Computed values

We ran GGA-PBEsol on a substitutional molybdenum impurity at the vanadium site in Li$_2$CuVS$_4$ (space group P$\bar{4}$2m, No. 111) (1/4 substitution) and found that its net spin magnetic moment per cell is 0.998 Bohr magnetons and its highest spin magnetic moment among all atomic sites is 0.521 Bohr magnetons. We ran GGA-PBE on the (001) surface of ZrTi$_2$N$_3$ (space group Immm, No. 71) (13.9 Å thick layer) and found that its surface energy is 2.72 J m-2. When the (110) surface of zinc-blende CdS (space group F-43m) (16.7 Å film) is calculated with GGA-PBE, the ⟨d$_{NN}$⟩ is 2.526 Å, the separation of the film's two opposite outermost atomic planes is 14.95 Å and the shortest interatomic distance is 2.478 Å. We ran GGA-PBE on a neutral missing gallium atom in a sheet of InGaS$_2$ (simulation box of 36 atoms) (remark: doubtful) and found that its net spin magnetic moment per cell is 0.494 Bohr magnetons and its highest spin magnetic moment among all atomic sites is 0.020 Bohr magnetons. When ZrMoO5 (space group Pm) is calculated with GGA-PBEsol, the V/N is 13.5 Å³/atom. We ran rSCAN on a neutral missing zinc atom in wurtzite ZnSe (space group P6$_3$mc, No. 186) (36-atom supercell, Se-rich conditions) (remark: doubtful: it includes the strain energy of another functional's geometry) and found that its defect formation enthalpy ΔH$_f$ is 1.90 eV. We ran LDA on the (100) surface of Si$_3$CGe$_2$ (space group Imm2, No. 44) (7.3 Å thick layer) (remark: doubtful: it includes the strain energy of another functional's geometry) and found that its surface energy is 1.28 J m-2. When a neutral missing germanium atom (site 1 of 2) in Ge$_3$Si$_3$N$_8$ (space group C2, No. 5) (simulation box of 28 atoms) is calculated with GGA-PBEsol, the net spin magnetic moment per cell is 4 Bohr magnetons and the highest spin magnetic moment among all atomic sites is 0.438 Bohr magnetons. We ran r²SCAN on Cu$_4$Ag$_2$GaSn (space group Amm2, No. 38) (remark: doubtful: the result may have an error that comes from the set-up or the analysis) and found that its average bond length from Cu to its 12 closest atoms is 2.778 Å and its average bond length from Ag to its 12 closest atoms is 2.824 Å. When TaWMo$_2$ (space group Fm$\bar{3}$m, No. 225) is calculated with GGA-PBE (remark: doubtful: it includes the strain energy of another functional's geometry), the heat of formation is -0.12 eV per atom. We ran r²SCAN on the (010) surface of α-PbF$_2$ (space group Pnma, No. 62) (5.8 Å thick layer) and found that its electron affinity χ is 1.50 eV. When PtHg$_4$ (space group Im$\bar{3}$m, No. 229) is calculated with rSCAN, the average DOS within approximately ±0.4 eV of the Fermi level is 0.183 states/eV per atom. We ran GGA-PBEsol on the (100) surface of In$_4$AlSb$_5$ (space group Imm2, No. 44) (4.6 Å thick layer) and found that its surface energy is 0.41 J m-2. We ran PBE+D3(BJ) on a two-dimensional (2D) nanosheet of MgSn$_5$O$_6$ (space group Cm, No. 8) (1-layer-thick film) and found that its heat of formation is -1.38 eV per atom. When a film, in (110) orientation, of CoNiAl$_2$ (t ≈ 10 Å, outermost Al atoms replaced with Mn) is calculated with GGA-PBEsol, the vacuum work function is 4.48 eV. When the (10-10) surface of LaScO3 (space group P63/mmc) (9.7 Å film) is calculated with GGA-PBEsol, the surface energy is 0.73 J m-2. We ran PET-OMAD-S (machine-learned potential) on Ga3Al3Sb2P4 (space group Cm) and found that its V/N is 22.7 Å³/atom. We ran optB86b-vdW on the (001) surface of HfZr$_2$N$_3$ (space group Immm, No. 71) (19.3 Å thick layer) and found that its vacuum work function is 3.25 eV. When a neutral missing nitrogen atom (site 3 of 4) in In$_3$GaN$_4$ (space group P3m1, No. 156) (simulation box of 32 atoms) is calculated with GGA-PBEsol, the calculated maximum bandgap in the neighbourhood of the Fermi energy is 0.676 eV and the calculated HOMO-LUMO gap is 0.000 eV. When a substitutional antimony impurity at the tellurium site in Cd$_2$SeTe (space group P3m1, No. 156) (1/9 substitution) is calculated with r²SCAN (remark: doubtful: it includes the strain energy of another functional's geometry), the energy of substitution is 1.76 eV. We ran LDA on a two-dimensional (2D) nanosheet of CdI2-type GeI$_2$ (N = 4 layers) and found that its hole effective mass (harmonic mean over directions) is 2.564 m_e. We ran GGA-PBE on a neutral missing rubidium atom in cubic perovskite RbMgF$_3$ (35-atom supercell, referenced to the pure elements) and found that its defect formation enthalpy ΔH$_f$ is 6.27 eV. We ran PBE+D3(BJ) on a sheet of AlVTe4 (space group P2/m) (2 layers) and found that its vacuum work function is 4.90 eV. We ran GGA-PBEsol on the (11$\bar{2}$0) surface of RuIr (space group P$\bar{6}$m2, No. 187) (8.1 Å thick layer) and found that its average DOS within approximately ±0.2 eV of the Fermi level is 1.510 states/eV per atom.